| formula | space group | system | method | remark | energy of formation [eV per atom] | measured |
|---|---|---|---|---|---|---|
| CuInTe2 (copper indium ditelluride) | R-3m | - | GGA-PBEsol | - | -0.1 | CuInTe2 (I-42d): formation enthalpy -0.2775 eV/atom |
| SnSi2C3 | P3m1 | - | MACE-MPA-0 (machine-learned potential) | - | 0.2 | - |
| RuNiCu | Fmm2 | - | PET-OMat-S (machine-learned potential) | - | 0.3 | - |
| In2Al5As5Sb2 | R3m | - | DFT-LDA | - | -0.3 | - |
| ordered K0.5Li0.5BiO3 | R32 | - | SevenNet-l3i5 (machine-learned potential) | - | -1.1 | - |
| lithium barium gallium telluride (Li3BaGaTe4) | P-43m | - | GGA-PBEsol | - | -0.7 | - |
| intermetallic NiFe2Co | P-6m2 | - | GGA-PBE | - | 0.1 | - |
| CuSiSb2 | P4/mmm | - | GGA-PBE | doubtful: it includes the strain energy of another functional's geometry | 0.5 | - |
| sodium arsenide (NaAs) | P4/mmm | - | LDA+SOC | doubtful: it includes the strain energy of another functional's geometry | -0.3 | NaAs (P212121): formation enthalpy -96.2 kJ/mol (single crystal, 298.15 K) |
| calcium cadmium nickel oxide (Ca2CdNiO6) | P4/mmm | - | RPBE | doubtful: it includes the strain energy of another functional's geometry | -1.2 | - |
| CaCdF4 | R-3m | - | GGA-PBEsol | doubtful: it includes the strain energy of another functional's geometry | -3.1 | - |
| ordered InP0.5As0.25Sb0.25 | Cm | - | MACE-MPA-0 (machine-learned potential) | - | -0.2 | - |
| PdPtTe4O10 | P-1 | - | DFT-LDA | doubtful: it includes the strain energy of another functional's geometry | -1.1 | - |
| calcium lanthanum niobium oxide (Ca2LaNbO6) | Fm-3m | - | SevenNet-l3i5 (machine-learned potential) | - | -2.7 | - |
| Mg3SiO5 | R3m | - | GGA-PBE | - | -2.6 | - |
| intermetallic ScCd2 | Fd-3m | - | GGA-PBEsol | - | -0.2 | - |
| Heusler TmAu2In | Fm-3m | - | r2SCAN meta-GGA | - | -0.7 | - |
| GaBP2 | R3m | - | DFT-LDA | - | -0.1 | - |
| ordered Ge0.125Si0.875 | P3m1 | - | PET-OMat-S (machine-learned potential) | - | 0.0 | - |
| NaBiTeSe | P3m1 | P3m1 order with 50% unlike pairs | GGA-PBE | - | -0.5 | - |
| cadmium manganese sulfide (Cd3MnS4) | Pmm2 | - | GGA-PBE | doubtful: it includes the strain energy of another functional's geometry | -0.7 | - |
| ordered In0.75Al0.25As0.5P0.5 | Amm2 | - | PET-OMat-S+D3(BJ) (machine-learned potential) | - | -0.2 | - |
| intermetallic FeCoNi2 | F-43m | - | SevenNet-l3i5 (machine-learned potential) | - | 0.0 | - |
| YTiZr2 | P3m1 | - | GGA-PBE | - | 0.1 | - |
| Mg3Zn5Se8 | Pm | - | r2SCAN meta-GGA | - | -1.1 | - |
| intermetallic Cu3Zn2Al5 | Cm | - | PBEsol+D3(BJ) | doubtful: it includes the strain energy of another functional's geometry | -0.1 | - |
| VWO4 | I-4m2 | - | GGA-PBEsol | - | -2.2 | - |
| Lu2ScAlO6 | P4/mmm | - | GGA-PBE | - | -3.0 | - |
| intermetallic CuRu3Al2 | P-3m1 | - | r2SCAN meta-GGA | doubtful: it includes the strain energy of another functional's geometry | -0.3 | - |
| ZnO (zinc monoxide) | P63mc | - | SevenNet-l3i5 (machine-learned potential) | - | -1.4 | ZnO (zincite, P63mc): formation enthalpy -348.28 kJ/mol, or -1.8048 eV/atom (298 K) |
| Si2SeCTe5 | P3m1 | - | MACE-MPA-0 (machine-learned potential) | doubtful: it includes the strain energy of another functional's geometry | 0.5 | - |
| cesium tantalum telluride (CsTaTe3) | P63/mmc | - | GGA-PBEsol | - | -0.6 | - |